{"formula": "rock salt GaTe", "case": "I_Te, 1 in 16", "xc": "DFT-LDA", "remark": "doubtful: it includes the strain energy of another functional's geometry", "substitution energy [eV]": -0.54}